Computed values

With transition-state theory on rev-vdW-DF2//r2SCAN+rVV10, we obtain for the reaction LaCp3 → LaCp3* (between the inhibitors; LaCp3 = tris(cyclopentadienyl)lanthanum) at a full inhibitor layer of (dimethylamino)trimethylsilane (bound by SiMe3(NMe2) → SiC5H14N* + ½ H2; 2.0 per nm²) on bare W(110) (1.48 nm² cell, gas at 10 Pa) (remark: not checked against measurements; from a constrained structure, not a true saddle; may include the layer's own decomposition; the inhibitors move aside, over an unknown barrier; the top is only an upper limit; the top may be a constrained point on the way into the layer; with estimated vibrations) a Arrhenius activation energy of the reaction from the adsorbed state (250 °C) of 0.52 eV.
With rev-vdW-DF2//r2SCAN+rVV10, we obtain for the reaction HfCl4 → HfCl3* + Cl* at a full inhibitor layer of aniline (bound by aniline + OH* → C6H6N* + H2O; 3.3 per nm²), less one molecule per cell, on hydroxylated hexagonal La2O3(0001), with 10.0 OH per nm² (1.20 nm² cell) (remark: not checked against measurements; from a constrained structure, not a true saddle; the inhibitors move aside, over an unknown barrier; the slab has a lower form; the surface has many forms, and lower ones may exist) a transition-state energy (relative to the separated reactants) of -1.00 eV, an activation barrier (from the adsorbed state) of 0.47 eV and a shift of the transition-state energy by the inhibitor (inhibited less uninhibited surface, each at its best site) of 1.73 eV.